First-principles data

According to optB88-vdW, Te_S in NiAs-type niobium(II) sulfide (on 1 of 18 sublattice sites) has a D(E) averaged from about 0.4 eV below to about 0.4 eV above EF of 0.645 states/eV per atom.